Crystal  Symmetry  System  Theory  Remark  Result
Co1 N1 Pt1 Sr2  #123  neutral Sr antisite on the Pt site (SrPt), pure-element reservoirs, 30-atom supercell  MACE-MPA-0 (machine-learned potential)  -  formation energy 2.3 eV
In2Te  P-3m1  (0001) surface, 22.1 Å film  DFT (LDA)  -  work function 4.2 eV
Ba1 Cr2 O8 Tl2  #166  neutral Tl vacancy (VTl), 26 atoms per supercell  r2SCAN+rVV10  doubtful: the moment doesn't fit the electron count, so bands are partly filled on this k-mesh  theoretical widest gap near the Fermi level 2.251 eV; theoretical gap between filled and empty levels 0.000 eV
Au5 Ca4 Si3  #8  neutral Ca vacancy (VCa) (next to 7 Au, 4 Ca and 5 Si), 36 atoms per supercell  HSE12s  doubtful: the average over energy may be far from the value at the Fermi level itself, and can even change the other way  density of states within about 0.4 eV of the Fermi level 0.277 states/eV per atom
Ca6AuSb2  -  (10-10) film, about 14 Å thick (on the ordered crystal's own axes)  DFT-r2SCAN  -  density of states within about 0.2 eV of the Fermi level 0.303 states/eV per atom
Fr2Zn2Te3  C2/m  (010) surface, 8.9 Å film  PET-MAD-S 1.6 (machine-learned potential)  doubtful: the cells may differ in a second way, such as a distortion that only some of them made, so their differences needn't come from the stated change  surface energy 0.2 J/m²
Br2 Zn1  -  neutral Br vacancy (VBr) in a sheet, 36 atoms per supercell  DFT (LDA)  doubtful  work function 3.8 eV
In2GaAs2Sb  I-4m2  -  MACE-MPA-0 (machine-learned potential)  -  shear modulus (Hill average) 21.00 GPa; Young's modulus (Hill average) 55.08 GPa; elastic constant C11 79.85 GPa; elastic constant C12 23.40 GPa; elastic constant C13 41.14 GPa; elastic constant C33 66.81 GPa